Simulation summary

| Compound | Symmetry | Method | Result |
|---|---|---|---|
| Hf-Mo-Ga compound HfMo₂Ga₂ | P4/mbm, No. 127 | r²SCAN | imaginary part of the interband dielectric function at 3 eV 19; imaginary part of the interband dielectric function at 5 eV 11 |
| Cs₃AtO₄ | Imm2, No. 44 | r2SCAN+rVV10 | Cs 5p PDOS per atom integrated over occupied states 5.9; centre of gravity of the occupied Cs 5p states with respect to the top of the valence band -7.85 eV; At 6p PDOS per atom integrated over occupied states 2.2; centre of gravity of the occupied At 6p states with respect to the top of the valence band -4.90 eV; O 2p PDOS per atom integrated over occupied states 5.0; centre of gravity of the occupied O 2p states with respect to the top of the valence band -1.94 eV |